Calculated properties

Calculations on BaPdTe (P213) with r2SCAN yield an E_f of -1.20 eV/atom. With r2SCAN, we obtain for Li2ZnB2O5 (C222_1, #20) an E_f of -2.34 eV/atom.